Hf5 N6 Nb1 (No. 155); DFT-r2SCAN; lattice constant a 5.400 Å; lattice constant c 16.32 Å
MgPd5 (R32), Ni substituting for Pd (next to 2 Mg and 10 Pd), 1 in 20; DFT-r2SCAN; lattice constant a 4.788 Å; lattice constant c 13.62 Å; mean distance from the doped site to its 12 nearest neighbours 2.741 Å; change in volume per atom -0.849 %
wurtzite zinc telluride, P dopant on a Zn site (P_Zn), 1 in 18; DFT-r2SCAN; lattice constant a 4.325 Å; lattice constant c 7.141 Å; mean distance from the doped site to its 4 nearest neighbours 2.823 Å; change in volume per atom 1.144 %
Al3 Ce1 Pd2 (No. 191), Si dopant on an Al site (Si_Al), 5.56% Si; DFT-PBEsol; lattice constant a 5.373 Å; lattice constant c 4.194 Å; mean distance from the doped site to its 8 nearest neighbours 2.631 Å; change in volume per atom -0.491 %